formula & system & method & remark & result \\
\hline
interstitial P atom beneath the Ir(100) surface & 1.7 P atoms/nm², most stable site up to 2.15 Å deep & rev-vdW-DF2 & the real surface reconstructs, unlike this one; a host atom moved far off its site & height of P above the clean surface's top atoms 0.12 Å; distance from P to the nearest Ir 2.23 Å; Bader charge of P 0.37 e \\
atomic P on the Si-terminated tetragonal WSi2(112) surface & 1.2 P atoms/nm², most stable site & rev-vdW-DF2 & - & height of P above the clean surface's top atoms 1.09 Å; distance from P to the nearest Si 2.20 Å; distance from P to the nearest W 2.61 Å; Bader charge of P -0.99 e \\